First-principles data

With rVV10, we obtain for monoclinic Si4SeS3 (C2) a highest Γ-point phonon frequency of the simulation cell of 529.8 1/cm and an enthalpy of mixing ΔH_mix from the C2/m end members SiS and SiSe of 1.508 meV atom⁻¹.

Calculations on monoclinic Sb5As3Se12 (Pm) with PET-OMat-S+D3(BJ) (machine-learned potential) yield a highest Γ-point phonon frequency of the simulation cell of 248.3 1/cm and an enthalpy of mixing ΔH_mix from the Pnma end members Sb2Se3 and As2Se3 of 11.35 meV atom⁻¹.

Calculations on cubic Cu4I3Cl (P-43m) with SevenNet-0 (machine-learned potential) yield a highest Γ-point phonon frequency of the simulation cell of 170.1 1/cm and an enthalpy of mixing ΔH_mix from the F-43m end members CuI and CuCl of 13.45 meV atom⁻¹.

Calculations on rhombohedral In4SbAs3Sn4S4 (R3m) with SevenNet-l3i5 (machine-learned potential) yield a highest Γ-point phonon frequency of the simulation cell of 229.9 1/cm and an enthalpy of mixing ΔH_mix from the R3m end members InSbSnS and InAsSnS of 0.055 meV atom⁻¹.